Calculated properties

Task: estimate the PBE0 result for Hf on Al's site next to a vacancy of Al in θ-Al2O3 (C2/m) (remark: at or just beyond a band edge in HSE06).
Answer: transition level ε(−2/−3) measured from the VBM 7.13 eV and transition level ε(−2/−3) measured down from the CBM 0.19 eV

Q: What does hybrid DFT (HSE06) give for a Sn-for-Bi substitution in BiMgVO5 (P2_1/c) (remark: further charges may be stable)?
A: The transition level ε(+1/−1) measured from the VBM is 2.46 eV and the transition level ε(+1/−1) measured down from the CBM is 1.93 eV.

Q: What does PBE0 give for Li on Ga's site next to N on O's site in β-Ga2O3 (C2/m)?
A: The transition level ε(+3/+2) measured from the VBM is 2.24 eV, the transition level ε(+2/+1) measured from the VBM is 2.40 eV, the transition level ε(+1/0) measured from the VBM is 2.66 eV, the transition level ε(0/−2) measured from the VBM is 2.97 eV and the transition level ε(−2/−3) measured from the VBM is 4.19 eV.

Task: estimate the r2SCAN with HSE06 band edges result for a Zn-for-Cu substitution in AgCu2PSe4 (I-42m) (remark: further charges may be stable).
Answer: transition level ε(+1/0) measured from the VBM 1.24 eV and transition level ε(+1/0) measured down from the CBM 0.01 eV

Q: What does hybrid DFT (HSE06) give for a Te vacancy in ordered Cd0.8Zn0.2Te (R3m) (site 3a at 0 0 0.15) (remark: further charges may be stable)?
A: The transition level ε(+2/0) measured from the VBM is 1.04 eV and the transition level ε(+2/0) measured down from the CBM is 0.53 eV.

Q: What does DD-RSH-CAM give for a Li-for-Be substitution in ordered BeSn0.5Ge0.5As2 (I-4) (site 2c at 0 0.5 0.25)?
A: The transition level ε(0/−1) measured from the VBM is 0.03 eV and the transition level ε(0/−1) measured down from the CBM is 1.27 eV.

Q: What does hybrid DFT (HSE06) give for Sr on Ag's site in AgMgVO4 (Pnma)?
A: The transition level ε(+1/0) measured from the VBM is 2.49 eV and the transition level ε(+1/0) measured down from the CBM is 1.32 eV.

Q: What does hybrid DFT (HSE06) give for a Se-on-B antisite defect in CuBSeS (Cc)?
A: The transition level ε(−2/−3) measured from the VBM is 2.32 eV and the transition level ε(−2/−3) measured down from the CBM is 0.06 eV.

Task: estimate the r2SCAN with HSE06 band edges result for interstitial H in YMoB4 (Pbam).
Answer: transition level ε(+1/0) measured from the VBM 0.52 eV and transition level ε(+1/0) measured down from the CBM 0.01 eV

Task: estimate the hybrid DFT (HSE06) result for a Cl-for-O substitution in Pb6B10O21 (P-1) (site 2i at 0.45 0.78 0.47) (remark: further charges may be stable).
Answer: transition level ε(+1/0) measured from the VBM 3.54 eV, transition level ε(+1/0) measured down from the CBM 0.82 eV, transition level ε(0/−1) measured from the VBM 3.70 eV and transition level ε(0/−1) measured down from the CBM 0.66 eV

Task: estimate the DD-RSH-CAM result for interstitial O in Ba3V2O8 (R-3m).
Answer: transition level ε(+2/+1) measured from the VBM 1.82 eV, transition level ε(+2/+1) measured down from the CBM 5.40 eV, transition level ε(+1/0) measured from the VBM 2.15 eV, transition level ε(+1/0) measured down from the CBM 5.07 eV, transition level ε(0/−1) measured from the VBM 4.45 eV and transition level ε(0/−1) measured down from the CBM 2.77 eV

Q: What does PBE0 give for a Ti-for-Hf substitution paired with a Hf vacancy in hafnon (HfSiO4)?
A: The transition level ε(0/−2) measured from the VBM is 2.19 eV.